At the r2SCAN meta-GGA level, a defect pair of N-site O and a N antisite on the B site (O<sub>N</sub>–N<sub>B</sub>) in h-boron nitride (space group P6<sub>3</sub>/mmc, hexagonal) (at the measured lattice, charge 0, Cs symmetry) shows an interatomic distance d_O–B from the defect O, averaged over 2 adjacent B atoms of 1.380 Å, an average distance between the defect N atom and 2 neighboring N atoms of 1.408 Å and a net integrated spin magnetization of 1 Bohr magnetons.